Computed values

zinc-blende AlN, neutral nitrogen-site vacancy, aluminum-rich, 32 atoms/cell; PET-OMat-S (machine-learned potential); formation energy: 1.44 eV
SnSi5C6 in P3m1, no. 156, neutral silicon-on-tin antisite defect, 48-atom host supercell, chemical potentials taken from the elemental phases; BLYP (remark: doubtful: it includes the strain energy of another functional's geometry); formation energy: -4.14 eV
CuPt-type InGaAs2, neutral arsenic-on-indium antisite defect, 28-atom host supercell, chemical potentials taken from the elemental phases; PBE+D3(BJ) (remark: doubtful: it includes the strain energy of another functional's geometry); formation energy: 1.58 eV
Ru11Rh in Amm2, neutral Ru vacancy (site 8 of 8), 36-atom cell, Ru-rich; r2SCAN meta-GGA; formation energy: 3.00 eV
GeSi2N4 in P21/m, no. 11, neutral nitrogen-site vacancy (site 2 of 4), 28-atom host supercell, chemical potentials taken from the elemental phases; DFT (PBE) (remark: doubtful); formation energy: 4.35 eV
YSc3In2N6 in Pmm2, no. 25, neutral interstitial nitrogen, 24-atom host supercell, chemical potentials taken from the elemental phases; DFT (PBE); formation energy: 2.38 eV
Si2CGe in Pmm2, no. 25, neutral carbon-on-silicon antisite defect (next to 2 Ge and 2 Si), 32-atom host supercell, chemical potentials taken from the elemental phases; PET-MAD-S 1.6 (machine-learned potential); formation energy: 0.20 eV
SrNi2As2 in I4/mmm, neutral As vacancy, under +3% of biaxial strain in the (001) plane (on the ordered crystal's own axes), 25-atom cell, from the pure elements; MACE-MPA-0 (machine-learned potential); formation energy: 1.38 eV
HgZnS2 in R3m, neutral S vacancy (next to 4 Zn), 32-atom cell, from the pure elements; DFT (PBE) (remark: doubtful); formation energy: 3.28 eV
Mg2ZnO3 in P-3m1, no. 164, neutral zinc-on-magnesium antisite defect, 24-atom host supercell, chemical potentials taken from the elemental phases; r2SCAN meta-GGA; formation energy: 2.86 eV
InGa2AlO6 in Cm, no. 8, neutral aluminum-on-gallium antisite defect (6-fold site), 30-atom host supercell, chemical potentials taken from the elemental phases; DFT (PBE) (remark: doubtful: it includes the strain energy of another functional's geometry); formation energy: -3.07 eV
GeSb2Te4 in R3m, no. 160, neutral germanium-site vacancy, 28-atom host supercell, chemical potentials taken from the elemental phases; DFT-LDA (remark: doubtful: it includes the strain energy of another functional's geometry); formation energy: 1.28 eV
In2GaN3 in P3m1, no. 156, neutral nitrogen-site vacancy (site 3 of 6), 36-atom host supercell, chemical potentials taken from the elemental phases; DFT (PBE); formation energy: 2.02 eV
alpha-AlF3 in R-3c, no. 167, neutral aluminum-site vacancy, fluorine-rich, 32 atoms/cell; SevenNet-l3i5+D3(BJ) (machine-learned potential); formation energy: 3.18 eV
TiSnGe2O8 in Cmmm, no. 65, neutral tin-on-germanium antisite defect, 24-atom host supercell, chemical potentials taken from the elemental phases; MACE-MPA-0 (machine-learned potential); formation energy: 0.09 eV
Al2AsSb in R3m, no. 160, neutral antimony-site vacancy, 28-atom host supercell, chemical potentials taken from the elemental phases; DFT (PBE) (remark: doubtful: it includes the strain energy of another functional's geometry); formation energy: 2.51 eV
Ge3Si4 in Cm, neutral Si vacancy (site 6 of 8), 42-atom cell, Si-rich; DFT-LDA; formation energy: 3.04 eV
HfTiO4 in C2/m, no. 12, neutral hafnium-site vacancy, 36-atom host supercell, chemical potentials taken from the elemental phases; MACE-MPA-0 (machine-learned potential); formation energy: 14.46 eV
CsRbGeF6 in F-43m, neutral Cs vacancy, 36-atom cell, from the pure elements; MACE-MPA-0 (machine-learned potential); formation energy: 5.25 eV
Nb2CN in P-3m1, no. 164, neutral nitrogen-site vacancy (site 2 of 2), 48-atom host supercell, chemical potentials taken from the elemental phases; DFT (PBEsol); formation energy: 3.16 eV
Ta6InPb in Pm-3, no. 200, neutral lead-site vacancy, 32-atom host supercell, chemical potentials taken from the elemental phases; SevenNet-0 (machine-learned potential); formation energy: 2.39 eV
Ti2Pt2GeSi in R3m, no. 160, neutral germanium-site vacancy, 24-atom host supercell, chemical potentials taken from the elemental phases; SevenNet-0 (machine-learned potential); formation energy: 2.09 eV
Sn3SiS8, neutral Si-on-Sn antisite (site 1 of 2) in a sheet, 24-atom cell, from the pure elements; DFT-LDA (remark: doubtful: it includes the strain energy of another functional's geometry); formation energy: -0.33 eV
LaYHf2O7 in Imma, neutral O vacancy (site 3 of 4), 44-atom cell, from the pure elements; MACE-MPA-0 (machine-learned potential); formation energy: 5.54 eV
InAl2BP4 in P3m1, no. 156, neutral aluminum-site vacancy (site 1 of 2), 32-atom host supercell, chemical potentials taken from the elemental phases; r2SCAN meta-GGA (remark: doubtful); formation energy: 4.33 eV
MgCd2Zn3O6 in P3m1, neutral Cd vacancy (site 2 of 2), 36-atom cell, from the pure elements; DFT (PBEsol) (remark: doubtful: it includes the strain energy of another functional's geometry); formation energy: 4.61 eV
Re2C in P63/mmc, no. 194, neutral interstitial hydrogen, carbon-rich, 24 atoms/cell; DFT (PBEsol) (remark: doubtful: it includes the strain energy of another functional's geometry); formation energy: 0.41 eV
In6Se5S in Cm, no. 8, neutral selenium-site vacancy (site 1 of 5), 36-atom host supercell, chemical potentials taken from the elemental phases; r²SCAN+D3(BJ)-ATM (remark: doubtful: it includes the strain energy of another functional's geometry); formation energy: 2.56 eV
TiWN in P3m1, no. 156, neutral titanium-site vacancy, 27-atom host supercell, chemical potentials taken from the elemental phases; r2SCAN meta-GGA (remark: doubtful: it includes the strain energy of another functional's geometry); formation energy: 3.07 eV
ScInNb2O8 in P2, neutral In interstitial, 24-atom cell, from the pure elements; SevenNet-0 (machine-learned potential); formation energy: 3.99 eV
rock-salt ZrN in Fm-3m, no. 225, neutral nitrogen-site vacancy, zirconium-rich, 32 atoms/cell; DFT (PBE) (remark: doubtful: it includes the strain energy of another functional's geometry); formation energy: -0.34 eV
L21-Ni2TiAl, neutral titanium-site vacancy, 32-atom host supercell, chemical potentials taken from the elemental phases; r2SCAN meta-GGA (remark: doubtful: it includes the strain energy of another functional's geometry); formation energy: 2.82 eV